Computed values

[HSE06 on r2SCAN geometries] a-InGaZnO4 obtained at a quenching rate of 270 K ps⁻¹, O atom (bonded to 3 In; 2.75 Å from the defect) at an O vacancy holding two H (charge 0; as two H on metals; the missing O was bonded to 2 In and 2 Zn; nearest metals Zn at 1.8 Å, Zn at 2.0 Å, In at 2.2 Å, Ga at 3.4 Å and Ga at 3.5 Å) (remark: such values missed their lab check; a learned potential made the glass; includes a lasting rearrangement of the glass): ¹⁷O QCC (C_Q) = 5.93 MHz
[LAK on r2SCAN geometries] amorphous InGaZnO_x (In/Ga/Zn molar ratio 3/1/1), O atom (bonded to 1 In, 1 Ga and 1 Zn; to 2 In and 1 Zn without the defect; 3.74 Å from the defect) at an O vacancy holding two H (charge +2; as one H on metal and a hydroxyl; the missing O was bonded to 1 In and 3 Zn; nearest metals In at 2.0 Å, Zn at 2.1 Å, Zn at 2.3 Å, Zn at 2.8 Å and Zn at 3.1 Å) (remark: such values missed their lab check; a learned potential made the glass): ¹⁷O QCC (C_Q) = -3.98 MHz
[r2SCAN meta-GGA] amorphous InGaZnO_x (In/Ga/Zn molar ratio 2/1/1), O atom (bonded to 2 In, 1 Ga and 1 Zn; to 1 In, 1 Ga and 1 Zn without the defect; 3.11 Å from the defect) at interstitial H (charge -1; as a hydroxyl; nearest metals In at 2.7 Å, In at 2.8 Å, In at 2.9 Å, Ga at 2.9 Å and Ga at 2.9 Å) (remark: such values missed their lab check; a learned potential made the glass; metals trap two of the electrons, and in HSE06 such forms are almost never as stable as charge +1; includes a lasting rearrangement of the glass): ¹⁷O QCC (C_Q) = -2.40 MHz, quadrupolar asymmetry = 0.69